First-principles data

[LAK on r2SCAN geometries] reduced-density amorphous InGaZnO4 (ρ = 4.75 g cm⁻³), Ga atom (neighbours O at 1.83, 1.85 and 1.92 Å; H at 1.61 Å; nearest metal In at 2.90 Å; 1.61 Å from the defect) at interstitial H (charge -1; as H on metal; nearest metals Ga at 1.6 Å, In at 2.2 Å, Zn at 3.5 Å, Zn at 3.8 Å and In at 4.0 Å) (remark: such values missed their lab check; a learned potential made the glass; usually not the lowest form at this charge): quadrupole coupling C_Q of ⁷¹Ga = 13.9 MHz, field-gradient asymmetry η = 0.72